First-principles data

When TaNbN2 (space group Pmm2) (at 10 GPa) is calculated with PET-OMat-S (machine-learned potential), the volume is 10.7 Å3/atom. We ran AM05 on LaSiGeTaO8 (space group I-4m2) (-1.5% biaxial strain in the (100) plane) (remark: doubtful) and found that its CBM effective mass is 2.06 m₀. We ran DFT (LDA) on rhombohedral ordered Ga0.5Al0.5As0.25Sb0.75 (space group #160) (-2.25% uniaxial strain along [0001]) and found that its strain energy E_s is 4.590 meV atom⁻¹ and its tension-positive uniaxial stress is -2.452 GPa. We ran DFT-PBEsol on 2H-CuAlO2 (space group P63/mmc) and found that its theoretical electronic band gap is 1.90 eV.